Computed values

compound  case  functional  remark  ΔE_B(O 1s, initial state) with respect to the pristine-film O average [eV]  O 1s binding energy shift in the initial-state approximation, relative to the same atom without the defect [eV]
amorphous InGaZnO4 cooled from the melt at 270 K/ps  O atom (bonded to 2 In and 2 Zn; 3.19 Å from the defect) at an O vacancy (charge 0; the missing O was bonded to 1 In, 1 Ga and 1 Zn; nearest metals Ga at 1.6 Å, In at 2.4 Å, Zn at 2.5 Å, Zn at 2.8 Å and In at 3.0 Å)  r2SCAN  not checked against measurements; a learned potential made the glass; it may ionize in a larger cell; with the core hole its sign may differ  -0.09  0.10
amorphous In-Ga-Zn oxide (In:Ga:Zn = 5:1:3)  O atom (bonded to 3 In and 1 Zn; 3.13 Å from the defect) at an O vacancy holding one H (charge -1; as H on metal; the missing O was bonded to 1 Ga and 2 Zn; nearest metals Zn at 2.0 Å, Zn at 2.0 Å, Ga at 2.1 Å, In at 2.6 Å and Ga at 3.3 Å)  r2SCAN  not checked against measurements; a learned potential made the glass; metals trap two of the electrons, and in HSE06 such forms are almost never as stable as charge +1; without the cell's charged background, about 0.2 eV higher per unit of positive charge; with the core hole its sign may differ  -0.15  0.06
a-InGaZnO (In:Ga:Zn = 2:1:3)  O atom (bonded to 1 In, 1 Ga and 1 Zn; 3.46 Å from the defect) at interstitial H (charge -1; as H on metal; nearest metals Zn at 1.6 Å, Zn at 1.7 Å, In at 2.9 Å, In at 3.1 Å and Zn at 3.3 Å)  r2SCAN  not checked against measurements; a learned potential made the glass; usually not the lowest form at this charge; without the cell's charged background, about 0.2 eV higher per unit of positive charge; with the core hole its sign may differ  -0.62  -0.39
a-InGaZnO (In:Ga:Zn = 1:1:2)  O atom (bonded to 2 In and 1 Ga; 3.53 Å from the defect) at interstitial H (charge -1; as a hydroxyl; nearest metals In at 2.5 Å, In at 2.6 Å, In at 2.8 Å, Zn at 2.8 Å and Ga at 3.0 Å)  r2SCAN  not checked against measurements; a learned potential made the glass; metals trap two of the electrons, and in HSE06 such forms are almost never as stable as charge +1; includes a lasting rearrangement of the glass; without the cell's charged background, about 0.2 eV higher per unit of positive charge; with the core hole its sign may differ  0.28  0.17
a-InGaZnO (In:Ga:Zn = 1:2:1)  O atom (bonded to 3 Ga; 2.93 Å from the defect) at an O vacancy holding one H (charge +1; as H on metal; the missing O was bonded to 3 Ga; nearest metals Ga at 1.7 Å, Ga at 2.7 Å, Zn at 3.2 Å, Ga at 3.3 Å and Zn at 3.5 Å)  r2SCAN  not checked against measurements; a learned potential made the glass; without the cell's charged background, about 0.2 eV higher per unit of positive charge; with the core hole its sign may differ  0.19  -0.07
amorphous In-Ga oxide (In:Ga = 3:1)  O atom (bonded to 3 In; 3.06 Å from the defect) at an O vacancy (charge 0; the missing O was bonded to 1 In and 2 Ga; nearest metals Ga at 1.6 Å, Ga at 1.9 Å, In at 2.0 Å, Ga at 3.2 Å and In at 3.2 Å)  r2SCAN  not checked against measurements; a learned potential made the glass; with the core hole its sign may differ  -0.70  -0.01
amorphous In-Ga mixed oxide with a molar In-to-Ga ratio of 1:1  O atom (bonded to 2 In and 2 Ga; 3.86 Å from the defect) at interstitial H (charge +1; as a hydroxyl; nearest metals In at 2.6 Å, In at 2.7 Å, In at 2.7 Å, In at 3.0 Å and Ga at 3.0 Å)  r2SCAN  not checked against measurements; a learned potential made the glass; includes a lasting rearrangement of the glass; without the cell's charged background, about 0.2 eV higher per unit of positive charge; with the core hole its sign may differ  0.09  -0.05
am-In2O3  O atom (bonded to 4 In; 3.70 Å from the defect) at an O vacancy holding one H (charge +1; as H on metal; the missing O was bonded to 4 In; nearest metals In at 2.0 Å, In at 2.1 Å, In at 2.4 Å, In at 2.4 Å and In at 3.7 Å)  r2SCAN  not checked against measurements; a learned potential made the glass; without the cell's charged background, about 0.2 eV higher per unit of positive charge; with the core hole its sign may differ  0.33  0.18